| Compound | Space group | System | Theory | Result |
|---|---|---|---|---|
| Fr2TlRhF6 | Fm-3m | (110) surface, 13.1 Å film | HSE06 | calculated minimum direct band gap 3.797 eV |
| Fr4TiSe4 | I-42m | neutral Ti vacancy, 36-atom cell | PBEsol | total magnetic moment per cell 4 μ_B; maximum local spin moment 0.766 μ_B |
| AgBa2B2O6 | C2/m | - | r2SCAN | D(E) averaged from about 0.4 eV below to about 0.4 eV above EF 0.113 states/eV per atom |
| intermetallic NpPd3 | P63/mmc | (0001) face, 21.3 Å film | LDA | net magnetization 0.8 Bohr magnetons per atom |